Computed values

Calculations on Sc2Pt3In5 (space group Cmc21, no. 36) with r2SCAN meta-GGA yield an average net Bader charge per Sc atom of 1.61 e, an average net Bader charge per Pt atom of -1.65 e and an average net Bader charge per In atom of 0.34 e.

With r2SCAN+rVV10, we obtain for C14H10F6N6 (space group C2/c) an average net Bader charge per C atom of 0.64 e, an average net Bader charge per H atom of 0.09 e, an average net Bader charge per N atom of -0.96 e and an average net Bader charge per F atom of -0.67 e.

With r2SCAN+rVV10, we obtain for C32H16CuF12N8Sb2 (space group P-1, no. 2) an average net Bader charge per Cu atom of 1.19 e, an average net Bader charge per Sb atom of 3.39 e, an average net Bader charge per C atom of 0.28 e, an average net Bader charge per N atom of -1.27 e, an average net Bader charge per H atom of 0.12 e and an average net Bader charge per F atom of -0.73 e.

Calculations on YCu5Au7 (space group Imm2, no. 44) with r2SCAN meta-GGA yield an average net Bader charge per Y atom of 1.93 e, an average net Bader charge per Cu atom of 0.24 e and an average net Bader charge per Au atom of -0.44 e.

With r2SCAN+rVV10, we obtain for Ca3Bi5 (space group I-4m2, no. 119) an average net Bader charge per Ca atom of 1.34 e and an average net Bader charge per Bi atom of -0.81 e.

With r2SCAN meta-GGA, we obtain for La2MgNi3P4 (space group P-4m2) an average net Bader charge per La atom of 1.57 e, an average net Bader charge per Mg atom of 1.62 e, an average net Bader charge per Ni atom of -0.11 e and an average net Bader charge per P atom of -1.11 e.

With r2SCAN meta-GGA, we obtain for sodium fluoroberyllate (space group P21/c, no. 14) an average net Bader charge per Na atom of 0.91 e, an average net Bader charge per Be atom of 1.78 e and an average net Bader charge per F atom of -0.90 e.

With r2SCAN+rVV10, we obtain for SbF3 (space group C2/m) an average net Bader charge per Sb atom of 2.25 e and an average net Bader charge per F atom of -0.75 e.

With r2SCAN meta-GGA, we obtain for NbVAu (space group Fmm2, no. 42) an average net Bader charge per Nb atom of 0.32 e, an average net Bader charge per V atom of 0.56 e and an average net Bader charge per Au atom of -0.88 e.

Calculations on NpPd3 (space group Pm-3m) with r2SCAN meta-GGA yield an average net Bader charge per Np atom of 1.51 e and an average net Bader charge per Pd atom of -0.50 e.

With r2SCAN meta-GGA, we obtain for Mg6IrCu5 (space group Cmmm, no. 65) an average net Bader charge per Mg atom of 1.57 e, an average net Bader charge per Ir atom of -2.69 e and an average net Bader charge per Cu atom of -1.34 e.

Calculations on GaHfMoO6 (space group P42nm, no. 102) with r2SCAN+U yield an average net Bader charge per Ga atom of 2.04 e, an average net Bader charge per Hf atom of 2.75 e, an average net Bader charge per Mo atom of 2.71 e and an average net Bader charge per O atom of -1.25 e.